First-principles data

- non-polar orthorhombic (Pbcn) HfO2 with Er on 6.25% of the cation sites and compensating vacancies on 1.56% of the O sites, clamped to the polar phase's (001) plane at -2% biaxial strain, in its own lowest orientation, one quasi-random Hf30Er2O63 cell: r2SCAN+rVV10 average Bader charge of Er 2.21 e, average Bader charge of Hf 2.73 e, average Bader charge of O -1.37 e